RPBE on rescaled PBEsol geometries gives the Mn impurity on the (111) surface of Rh (No. 225) (unreconstructed stepped (332) surface, 12.3 Å wide terraces, close-packed B steps with triangular microfacets, decorated with one Mn adatom every 8.0 Å along the edge) a local magnetic moment on Mn of 4.0 μ_B.
optB86b-vdW on r²SCAN geometries predicts that Mn migration by the vacancy mechanism in MoP (P-6m2) (on Mo's site, paired with a vacancy of Mo) has a m_Mn, lowest-energy state of 2.08 μ_B.